Calculated properties

PBEsol gives HfCrNO in R3m a volume of 10.2 Å3/atom.
PBE gives Hf$_6$Fe$_{16}$Si$_7$ in Fm$\bar{3}$m a volume of 12.7 Å3/atom.
PBEsol predicts that In2AlSb3 in P3m1 has a volume of 32.7 Å3/atom.
rev-vdW-DF2 predicts that ScInN2 in R-3m (at 2 GPa) has a volume of 12.0 Å3/atom.